Task: estimate the optB88-vdW on rev-vdW-DF2 geometries result for an ordered monolayer of the alcohol C8H18O (R-OH → RO* + ½ H2, R = octyl) on adsorbate-free Rh(111) surface (packing density 5.36 molecules/nm², 1 per supercell) (remark: not checked against measurements; noisy by about 0.05 eV).
Answer: work function of the uncoated surface 5.46 eV

Q: What does rev-vdW-DF2 give for NH2NH adsorbed on Mo(110) precovered with 2.3 (EtCp) per nm² (1.75 nm² cell) (remark: this method missed its lab check on clean surfaces; the clean surface's cell may differ in width)?
A: The change in adsorption energy from the clean surface (positive if weaker) is 0.72 eV.

Task: estimate the HSE06 result for a-Al<sub>2</sub>O<sub>3</sub>/a-Si<sub>3</sub>N<sub>4</sub> interface with a nearby nitrogen vacancy (1.2 Å deep in the a-Si<sub>3</sub>N<sub>4</sub> layer measured from interface 2, bonded to 3 Si) (remark: one site in one model; a metastable level; the defect moves or rebonds away from this site; this method missed its lab check).
Answer: transition level above valence band of amorphous Si3N4 (+1/0) 2.46 eV, transition level below conduction band of amorphous Si3N4 (+1/0) 1.99 eV, transition level above valence band of amorphous Al2O3 (+1/0) 4.59 eV, transition level below conduction band of amorphous Al2O3 (+1/0) 0.84 eV, transition level above valence band of amorphous Si3N4 (0/-1) 2.16 eV and transition level below conduction band of amorphous Si3N4 (0/-1) 2.29 eV

Q: What does HSE06 on r2SCAN geometries give for O interstitial at the perfect screw (0°) dislocation in germanium (space group No. 227) (Burgers vector 1/2⟨110⟩, line along ⟨110⟩, core structure: glide set, reconstructed with a double period, one defect per 16.1 Å of line) (remark: the same calculation in r2SCAN missed its lab check in Si; an electronic state is unsure)?
A: The binding energy to the dislocation (positive if they attract, Fermi level 0.17 eV above the valence band) is 1.31 eV and the binding energy to the dislocation (positive if they attract, Fermi level 0.42 eV above the valence band) is 1.31 eV.

Q: What does LDA on r2SCAN+rVV10 geometries give for a shorted capacitor of polar (Pca21) ZrO2 (001) between Ti-ended TiN(111) electrodes (8 cation planes thick, rock-salt TiN strained to fit the film, abrupt single-domain model, polarization counted from cubic fluorite, with 1 O removed for each outermost cation at its top interface) (remark: not checked against measurements; a band edge is near the Fermi level in r2SCAN+rVV10, so carriers may spill into the film; electrons in the film probably pin an interface's barrier)?
A: The difference between the polarities in the two interfaces' mean electron barrier (polarized up minus down) is -0.14 eV.

Task: estimate the r2SCAN result for an In atom (neighbours O at 2.07, 2.12, 2.16, 2.33 and 2.40 Å; H at 1.81 Å; nearest metal Ga at 3.01 Å; 1.81 Å from the defect) at an O vacancy holding one H (charge -1; as H on metal; the missing O was bonded to 2 In and 1 Ga; nearest metals Ga at 1.5 Å, In at 1.8 Å, In at 2.3 Å, Ga at 3.0 Å and Ga at 3.3 Å) in a-InGaO (In:Ga = 1:1) (remark: not checked against measurements; a learned potential made the glass; it may ionize in a larger cell; metals trap two of the electrons, and in HSE06 such forms are almost never as stable as charge +1; without the cell's charged background, about 0.2 eV higher per unit of positive charge; with the core hole its sign may differ).
Answer: initial-state In 1s binding-energy shift (relative to its element's mean in the defect-free film) -0.41 eV and initial-state In 1s binding-energy shift (relative to the same atom without the defect) -0.37 eV

Q: What does a mean-field microkinetic model on optB88-vdW//rev-vdW-DF2 (worse than guessing on published processes) give for thermal ALD of NiSi<sub>2</sub> on its own Si-terminated (111) surface, Ni(CH2CHCH2)Cp then SiCl<sub>4</sub> then H<sub>2</sub> (doses: 10 Pa for 2 s then 100 Pa for 10 s then 100 Pa for 10 s, with 5 s purges) (remark: this model missed its lab check; growth from the precursor alone may be false; the model has no sink for the precursor's carbon, so any that stays limits growth; saturation is unsure, as dense layers rebuild the surface; no growth of NiSi2, with solid C favoured; that may be false, as this functional puts deposition too far uphill)?
A: The net Ni growth per cycle (200 °C) is 0.021 atoms/nm² and the net Si growth per cycle (200 °C) is 0.0096 atoms/nm².

Q: What does r2SCAN on r2SCAN+rVV10 geometries give for an S atom (in C2H5S; bonded to C, and to Al of the surface; accepting an H bond from O) of reacted EtSH (split into C2H5S (on Al) and H (on O)) on clean α-Al<sub>2</sub>O<sub>3</sub>(1-102) (adsorbate coverage of 0.82 per nm²) (remark: other products may be lower)?
A: The Bader charge of S (ground state) is -0.74 e, the Bader charge of S (with the core hole, counting its charge) is -0.38 e and the adsorbate's gain of Bader electrons with the core hole (which overstates the charge transfer) is 0.22.

Q: What does r2SCAN give for a Zn atom (bonded to 4 O; 3.79 Å from the defect) at interstitial H (charge -1; as a hydroxyl; nearest metals Zn at 2.6 Å, Zn at 2.7 Å, Zn at 2.9 Å, Ga at 3.0 Å and In at 3.2 Å) in amorphous mixed oxide of indium, gallium and zinc in the atomic proportions 1:3:6 (remark: such values missed their lab check; a learned potential made the glass; it may ionize in a larger cell; metals trap two of the electrons, and in HSE06 such forms are almost never as stable as charge +1; the sign means little, as η is near 1)?
A: The quadrupole coupling C_Q of ⁶⁷Zn is -11.8 MHz and the field-gradient asymmetry η is 0.96.

Task: estimate the HSE06 ΔSCF on r2SCAN geometries result for a Zn atom (neighbours O at 1.93, 1.94 and 2.02 Å; H at 1.71 Å; nearest metal Zn at 2.73 Å; 1.71 Å from the defect) at an O vacancy holding one H (charge +1; as H on metal; the missing O was bonded to 4 Zn; nearest metals Zn at 1.9 Å, Zn at 2.0 Å, Zn at 2.1 Å, Zn at 2.1 Å and Zn at 3.5 Å) in a-InZnO (In:Zn = 1:5) (remark: not checked against measurements; a learned potential made the glass; without the cell's charged background, about 0.2 eV higher per unit of positive charge).
Answer: core-level Zn 2p binding-energy shift (relative to its element's mean in the defect-free film) 0.22 eV

Task: estimate the RPBE ΔSCF on r2SCAN+rVV10 geometries result for an O atom (in CO; bonded to C) of the adsorbed product of the step Ni(CO)4 → Ni(CO)3* + CO* on bare Pt(111) slab (adsorbate coverage of 0.94 per nm²) (remark: not checked against measurements; the program warned about the relaxation's electronic state; the product may have lower forms).
Answer: core-level O 1s binding-energy shift (relative to O bonded to C in gaseous Ni(CO)4, after adding the adsorbate-free surface's work function) -4.16 eV

Task: estimate the HSE06 result for interstitial Pd in BN (space group F-43m) (with the pure elements as reservoirs) (remark: a lower state may be missing; a hybrid suits this metal reservoir poorly; not checked against measurements).
Answer: formation energy with Fermi level at valence band top (charge +3) 13.07 eV and formation energy with Fermi level at valence band top (charge +2) 13.57 eV

Q: What does r2SCAN on RPBE geometries give for 1/2⟨110⟩ edge dislocation with an B interstitial in nickel (space group No. 225) (1/2⟨110⟩(111) slip system, dislocation line along ⟨112⟩, one defect every 8.7 Å along the dislocation) (remark: this method missed its lab check)?
A: The binding energy to the dislocation (positive if they attract) is 0.92 eV.

Q: What does ωB97M-V/C-PCM//B3LYP-D4 give for Si–O cleavage by H<sub>3</sub>PO<sub>4</sub> at SiF<sub>2</sub>-O in the SiF<sub>2</sub>O(SiH<sub>2</sub>O) ring (strained-SiO<sub>2</sub> cluster model, aqueous) (plus 3 explicit H2O, etchant conc. 1 M, proceeding associatively) (remark: this method missed its lab check)?
A: The Gibbs energy barrier at 25 °C (largest rise from the reactants or any minimum reached first) is 45.8 kJ/mol and the log10 of the Eyring rate per bond in s⁻¹ (25 °C, 1 mol/L of etchant) is 4.8.

Q: What does r2SCAN+rVV10 give for the band of the O-H stretch of hydrogen-bonded OH bonded to Si (3 modes per cell) at the reacting site before the step O-H* + HfCl4 → O-HfCl3* + HCl on α-quartz SiO<sub>2</sub>(10-10), vicinal silanol density 7.6 nm⁻² (cell area 1.3 nm²) (remark: not checked against measurements)?
A: The infrared intensity (per cell, field normal to the surface) is 1.6 km/mol.

Task: estimate the r2SCAN result for As at the Si site with added H near the interface of a HfO<sub>2</sub>/SiO<sub>2</sub> bilayer on Si<sub>0.75</sub>Ge<sub>0.25</sub>(001) strained to match Si (3.1 Å beneath interface 1 in Si<sub>0.75</sub>Ge<sub>0.25</sub>, upper (001) Si<sub>0.75</sub>Ge<sub>0.25</sub>–SiO<sub>2</sub> interface) (remark: one site in one model; the passivant doesn't stay bonded at the defect; this method missed its lab check).
Answer: Si-H bond length (charge state 0) 1.483 Å, harmonic Si-H stretch wavenumber (charge state 0) 2178 cm-1, anharmonic Si-H stretch wavenumber (charge state 0) 2085 cm-1, harmonic Si-D stretch wavenumber (charge state 0) 1567 cm-1 and anharmonic Si-D stretch wavenumber (charge state 0) 1519 cm-1

Task: estimate the DD-RSH-CAM result for Ag on Al's site in InAlP2 (space group P-4m2).
Answer: distance from the Ag atom to its nearest neighbour, P (charge +2) 2.52 Å, displacement of the Ag atom from the lattice site (charge +2) 1.91 Å, distance from the Ag atom to its nearest neighbour, P (charge 0) 2.45 Å, displacement of the Ag atom from the lattice site (charge 0) 0.12 Å, distance from the Ag atom to its nearest neighbour, P (charge -1) 2.49 Å and displacement of the Ag atom from the lattice site (charge -1) 0.03 Å

Q: What does r2SCAN on HSE06 geometries give for a substitutional Mg impurity at the Si site in 3C-silicon carbide (3C polytype, charge -1, spin 1/2, about C3v symmetry, nucleus: Si with 4 C at 1.82 to 1.90 Å, 3.78 Å from the atom with the most spin, mean of 6 alike) (remark: the isotropic part lacks core polarization)?
A: The isotropic ²⁹Si hyperfine coupling a is 2.81 MHz and the axial ²⁹Si hyperfine coupling b (A∥ = a + 2b) is -0.22 MHz.

Task: estimate the r2SCAN result for an O atom (bonded to 1 In, 1 Ga and 2 Zn; 3.42 Å from the defect) at an O vacancy with one H 3.9 Å away (charge -1; as H on metal; the missing O was bonded to 1 In, 2 Ga and 1 Zn; the metals nearest to the vacant site are Ga at 1.8 Å, In at 2.0 Å, In at 2.2 Å, Zn at 2.5 Å and In at 3.2 Å) in amorphous In-Ga-Zn oxide (In:Ga:Zn = 1:2:1) (remark: not checked against measurements; a learned potential made the glass; the structure isn't a minimum in HSE06; metals trap two of the electrons, and in HSE06 such forms are almost never as stable as charge +1; without the cell's charged background, about 0.2 eV higher per unit of positive charge; with the core hole its sign may differ).
Answer: initial-state O 1s binding-energy shift (relative to its element's mean in the defect-free film) 0.59 eV and initial-state O 1s binding-energy shift (relative to the same atom without the defect) 0.38 eV

Q: What does RPBE//rev-vdW-DF2 give for the dissociation of adsorbed Co(CO)<sub>3</sub>(NO) into adsorbed Co(CO)<sub>2</sub>(NO) and CO on Si-terminated CoSi<sub>2</sub>(111) with 5.4 preadsorbed I atoms per nm² (surface cell area 1.12 nm²) (remark: DFT didn't follow the whole path)?
A: The energy of the transition state relative to the gas-phase reactant is 2.62 eV.

Q: What does r2SCAN with half a core hole give for an O atom (neighbours Zn at 1.97 Å (which has 4 O), In at 2.10 Å (6 O), In at 2.19 Å (4 O), In at 2.42 Å (7 O); 3.58 Å from the defect) at an O vacancy (charge 0; the missing O was bonded to 3 In and 1 Ga; nearest metals In at 1.9 Å, In at 2.1 Å, In at 2.3 Å, Ga at 2.9 Å and Zn at 3.3 Å) in amorphous mixed oxide of indium, gallium and zinc in the atomic proportions 3:1:2 (remark: such values missed their lab check; a learned potential made the glass)?
A: The shift of the onset of the O K-edge absorption (relative to the same atom without the defect) is 0.16 eV and the shift of the centroid of the O K-edge absorption (relative to the same atom without the defect) is 0.17 eV.

Q: What does r2SCAN ΔSCF give for an O atom (neighbours In at 2.10 Å (which has 5 O), In at 2.11 Å (6 O), In at 2.11 Å (5 O); 3.02 Å from the defect) at an O vacancy holding one H (charge -1; as H on metal; the missing O was bonded to 2 In and 1 Ga; nearest metals In at 1.9 Å, In at 2.1 Å, Ga at 2.4 Å, Ga at 3.3 Å and Ga at 3.4 Å) in amorphous In-Ga-Zn oxide (In:Ga:Zn = 3:2:1) (remark: not checked against measurements; a learned potential made the glass; it may ionize in a larger cell; metals trap two of the electrons, and in HSE06 such forms are almost never as stable as charge +1; without the cell's charged background, about 0.2 eV higher per unit of positive charge)?
A: The core-level O 1s binding-energy shift (relative to its element's mean in the defect-free film) is -1.04 eV.

Q: What does RPBE//rev-vdW-DF2 give for chlorine loss from adsorbed SiCl<sub>3</sub>N(CH<sub>3</sub>)<sub>2</sub> (SiCl<sub>3</sub>N(CH<sub>3</sub>)<sub>2</sub>* → SiCl<sub>2</sub>N(CH<sub>3</sub>)<sub>2</sub>* + Cl*) on the Mo/Si-terminated (110) slab of tetragonal MoSi<sub>2</sub> (remark: no saddle was found on the path; the reactant is unbound in this method, so this means little)?
A: The energy of the proposed path's top above the adsorbed reactant is 0.00 eV.

Q: What does r2SCAN with a full core hole give for an O atom (neighbours Ga at 1.85 Å (which has 3 O), Ga at 1.88 Å (4 O), Zn at 1.92 Å (3 O); 2.8 Å from the defect) at an O vacancy (charge 0; the missing O was bonded to 2 Ga and 2 Zn; nearest metals Zn at 1.7 Å, Ga at 1.8 Å, Ga at 1.8 Å, Zn at 2.6 Å and Zn at 3.1 Å) in a-GaZnO (Ga:Zn = 1:1) (remark: such values missed their lab check; a learned potential made the glass)?
A: The shift of the onset of the O K-edge absorption (relative to the same atom without the defect) is -0.36 eV and the shift of the centroid of the O K-edge absorption (relative to the same atom without the defect) is 0.05 eV.

Q: What does LAK on r2SCAN geometries give for a Zn atom (bonded to 5 O; to 4 O without the defect; 2.48 Å from the defect) at interstitial H (charge +1; as a hydroxyl; nearest metals Zn at 2.5 Å, Zn at 2.6 Å, Zn at 2.6 Å, Zn at 2.7 Å and Zn at 2.7 Å) in a-GaZnO (Ga:Zn = 1:5) (remark: such values missed their lab check; a learned potential made the glass; includes a lasting rearrangement of the glass; the sign means little, as η is near 1)?
A: The quadrupole coupling C_Q of ⁶⁷Zn is -7.0 MHz.

Task: estimate the DD-RSH-CAM result for K on Al's site in GaAl7N8 (space group Cm) (an ordered alloy, on the 2a site with 4 N neighbours at a mean 1.90 Å).
Answer: distance from the K atom to its nearest neighbour, N (charge +2) 2.34 Å, displacement of the K atom from the lattice site (charge +2) 0.02 Å, distance from the K atom to its nearest neighbour, N (charge +1) 2.33 Å, displacement of the K atom from the lattice site (charge +1) 0.09 Å, distance from the K atom to its nearest neighbour, N (charge 0) 2.31 Å and displacement of the K atom from the lattice site (charge 0) 0.16 Å

Task: estimate the r2SCAN on r2SCAN+rVV10 geometries result for an N atom (in C4H13N2OZr; bonded to 2 C and Zr) of the adsorbed product of the step O-Zr(NMe2)3* + H2O → O-Zr(NMe2)2(OH)* + HNMe2 (earlier: Zr(NMe2)4 binds at O-H and loses NMe2 as HNMe2) on am-InGaZnO<sub>4</sub> with a surface OH concentration of 6.9 per nm² (adsorbate coverage of 0.86 per nm²) (remark: one small patch, and a learned potential made the glass; the surface is metastable, as it has a lower form; the product may have lower forms).
Answer: Bader charge of N (ground state) -1.31 e, Bader charge of N (with the core hole, counting its charge) -1.22 e and adsorbate's gain of Bader electrons with the core hole (which overstates the charge transfer) 0.20

Task: estimate the ωB97M-V//ωB97X-D3(BJ) result for gaseous CrO2(OiPr)2 (name: diisopropoxodioxochromium).
Answer: Cr 3d share of the extra electron's orbital in the relaxed anion 63 %, O 2p share of the extra electron's orbital in the relaxed anion 29 %, share of the extra electron's orbital in the relaxed anion that lies outside the free atoms' occupied shells 6 % and root-mean-square radius of the extra electron's orbital in the relaxed anion 1.3 Å

Q: What does r2SCAN give for a Ga atom (bonded to 4 O; 3.06 Å from the defect) at an O vacancy (charge +2; the missing O was bonded to 3 Zn; nearest metals Zn at 1.8 Å, Zn at 1.9 Å, Ga at 3.0 Å, Ga at 3.1 Å and Ga at 3.2 Å) in a-GaZnO (Ga:Zn = 1:2) (remark: such values missed their lab check; a learned potential made the glass; includes a lasting rearrangement of the glass)?
A: The quadrupole coupling C_Q of ⁷¹Ga is 11.4 MHz and the field-gradient asymmetry η is 0.67.

Task: estimate the r2SCAN-D4//ωB97X-D3(BJ) result for the gas-phase protolysis WH2Cp2 + HN(CH3)2 → WH(N(CH3)2)Cp2 + H2 (remark: the same calculation in ωB97M-V missed its lab check on transition metals' reaction enthalpies).
Answer: reaction enthalpy at 298 K 31.5 kJ/mol

Q: What does r2SCAN+rVV10 give for the band of the rock of NH2 bonded to Si (3 modes per cell) at the reacting site before the step N-H* + Ru(EtCp)(dmpd) → N-Ru(EtCp)* + Hdmpd (dmpd = 2,4-dimethylpentadienyl) on β-Si<sub>3</sub>N<sub>4</sub>(0001) surface terminated with 6.0 NH<sub>2</sub> and 6.0 NH per nm² (cell area 1.5 nm²) (remark: not checked against measurements)?
A: The infrared intensity (per cell, field normal to the surface) is 6.5 km/mol.

Q: What does LAK on r2SCAN geometries give for an O atom (bonded to 3 Ga; 3.96 Å from the defect) at interstitial H (charge -1; as a hydroxyl; nearest metals Ga at 2.2 Å, Ga at 2.7 Å, Ga at 2.7 Å, Ga at 2.8 Å and In at 3.0 Å) in amorphous mixed oxide of indium, gallium and zinc in the atomic proportions 1:4:1 (remark: such values missed their lab check; a learned potential made the glass; metals trap two of the electrons, and in HSE06 such forms are almost never as stable as charge +1; includes a lasting rearrangement of the glass)?
A: The quadrupole coupling C_Q of ¹⁷O is 5.84 MHz.